HSE06 predicts that a Ta-on-Au substitution (Ta$_{Au}$) in β-Ti$_{3}$Au (substituted fraction x = 1/8) has a substitutional energy of 2.39 eV.
HSE06 gives a neutral Sc vacancy (next to 2 C, 2 N and 2 O) in Sc4CNO2 in I4/mmm (40-atom cell) an average DOS within approximately ±0.4 eV of the Fermi level of 0.110 states/eV per atom.
N12 gives Au$_{6}$AgSn$_{8}$ in R-3 (remark: doubtful: it includes the strain energy of another functional's geometry) an E$_{f}$ of -0.10 eV atom⁻¹.
DD-RSH-CAM predicts that a S-on-O substitution (S$_{O}$) in CaAu$_{2}$O$_{4}$ in I4$_{1}$/a (substituted fraction x = 1/16) has a calculated maximum gap around the Fermi energy of 3.657 eV and a calculated HOMO-LUMO energy gap ΔE$_{HL}$ of 3.657 eV.
LDA gives Cd substituting for Ga (next to 1 In and 3 Se) in InGaSSe in R3m (1 in 8) a calculated HOMO-LUMO energy gap ΔE$_{HL}$ of 0.000 eV.
optPBE-vdW gives GdPdSb$_{2}$ in P4/nmm an average DOS within approximately ±0.2 eV of the Fermi level of 0.738 states/eV per atom, a spin polarisation of the electronic states near the Fermi level of -17.68 % and a highest spin magnetic moment among all atomic sites of 6.725 Bohr magnetons.
HSE12s predicts that a K-on-Ba substitution (K$_{Ba}$) (site 1 of 2) in Ba$_{3}$YHf$_{2}$O$_{9}$ in P-3m1 (16.7% K substitution) (remark: doubtful: a missing or small moment may come from starting with too little spin, or none) has an average DOS within approximately ±0.4 eV of the Fermi level of 0.568 states/eV per atom.
r2SCAN gives the Ba$_{2}$SeTe (010) surface in Pmmn (16.9 Å thick) an ionisation energy of 4.36 eV.
r2SCAN gives HfZr$_{7}$N$_{8}$ in C2/m a unit cell dimension a of 5.607 angstrom, a unit cell dimension b of 3.235 angstrom and a c of 21.25 angstrom.
HSE06 gives a two-dimensional crystal of TlCuS in P4/nmm (2 monolayers) an electron affinity χ of 2.39 eV.
r2SCAN predicts that BaEuH$_{2}$Cl$_{2}$ in Imma has a Voigt–Reuss–Hill shear modulus of 21.53 GPa, a Young's modulus (Voigt–Reuss–Hill average) of 54.44 GPa, a highest Γ-point phonon frequency of the simulation cell of 935.9 cm-1, a highest spin magnetic moment among all atomic sites of 6.825 Bohr magnetons, an energy relative to the composition-weighted average of EuHCl and BaHCl in their P4/nmm forms of 21.69 meV per atom and a Voigt-Reuss-Hill Poisson ratio ν$_{VRH}$ of 0.265.
MACE-MPA-0 (machine-learned potential) gives a neutral Au vacancy defect (v$_{Au}$) (next to 2 Ag, 2 Au and 8 Pd) in Pd$_{4}$Au$_{2}$Ag in P1 (relative to the pure elements, supercell of 28 atoms) a formation enthalpy of 1.37 eV.
HSE06 gives a neutral Al antisite on the Sc site (Al$_{Sc}$) in ScZnGaAl in Pmmm (simulation box of 32 atoms) an average DOS within approximately ±0.4 eV of the Fermi level of 0.284 states/eV per atom.
PBEsol gives a Te-on-Cl substitution (Te$_{Cl}$) in Sr$_{3}$SiCl$_{2}$ in C2/m (substituted fraction x = 1/10) a substitutional energy of 0.87 eV.
optB88-vdW gives a (0001) slab of Fe$_{2}$Co$_{3}$ (approximately 8 Å thick, {111} in cubic notation, with palladium replacing the outermost cobalt) a workfunction of 4.36 eV.
HSE06 gives CaAuInGa in C2/m an average DOS within approximately ±0.2 eV of the Fermi level of 0.254 states/eV per atom.
CHGNet 0.3.0 (machine-learned potential) predicts that the ScPd$_{2}$In$_{2}$ (0001) surface in P-3m1 (10.9 Å thick) has a specific surface energy of 0.31 J/m^2.
DSH gives BaWN3 in P1 a calculated maximum gap around the Fermi energy of 2.034 eV and a calculated HOMO-LUMO energy gap ΔE$_{HL}$ of 2.034 eV.
HSE06+D3 predicts that Ti2Se5S in Pm has a calculated bandgap of 0.55 eV.
PBEsol gives the TaPt$_{2}$ (110) surface in I4/mmm (7.2 Å thick) a specific surface energy of 2.02 J/m^2.
PET-OMat-S (machine-learned potential) predicts that Cs$_{4}$NiO$_{4}$ in C2/m has a volume per atom of 26.0 Å³/atom.
r2SCAN predicts that Fe$_{6}$PdPt$_{3}$Ni$_{4}$ in P1 has a volume per atom of 12.7 Å³/atom.
HSE06 predicts that the (11-20) surface of HfZr2SiC4 in P3m1 (3.4 Å film) has an ionisation energy of 4.11 eV.
r2SCAN gives an Ag-on-Cu substitution (Ag$_{Cu}$) in RuNi$_{2}$Cu in Cm (substituted fraction x = 1/9) a unit cell dimension a of 4.453 angstrom, a unit cell dimension b of 2.570 angstrom, a c of 8.455 angstrom, a ⟨d$_{NN}$⟩ (dopant site, 12-fold coordination) of 2.636 angstrom and a volume change per atom of 1.271 %.